First-principles data

| formula | system | method | remark | lowest-formation-energy charge state across the whole amorphous InGa<sub>3</sub>Zn<sub>2</sub>O<sub>8</sub> band gap [e] |
|---|---|---|---|---|
| Ge on Ga's site near the interface of amorphous Al2O3 on amorphous InGa3Zn2O8 | 2.1 Å into the amorphous InGa3Zn2O8 from interface 1 | HSE06 hybrid DFT | one site in one model; shallow levels aren't counted | 1 |
| O vacancy in the vicinity of the a-InGa<sub>3</sub>Zn<sub>2</sub>O<sub>8</sub>/a-HfO<sub>2</sub> interface | 0.7 Å from interface 2 on the amorphous InGa<sub>3</sub>Zn<sub>2</sub>O<sub>8</sub> side | TASK | one site in one model; shallow levels aren't counted; a lower structure may be missing | 2 |